crystal; space group; functional; calculated Eg [eV]
K3Si3B2O10Cl; P1, #1; HSE; 6.68
AlCsSbI7; P3m1, #156; G0W0 with spin-orbit coupling; 2.86
AuCuI2; Cccm, #66; HSE; 2.27
Sr3As11P3; P1, #1; HSE; 1.55
ZrHfO4; P21/c, #14; GW (G0W0@r2SCAN); 5.98
CuMnLi3As2; P63mc, #186; HSE; 0.92
AgNa2KBr4; I-4m2, #119; HSE; 3.42
Bi2Ca4Te3Br2; P-3m1, #164; optB86b-vdW; 0.64
SnK2F6; P42/mnm, #136; HSE; 7.85
BiSbIBr; C2/m; r2SCAN+rVV10; 0.85
orthorhombic TlF; Pbcm, #57; DD-r2SCANH with spin-orbit coupling; 4.59
BaRe2O8; R-3; HSE; 5.71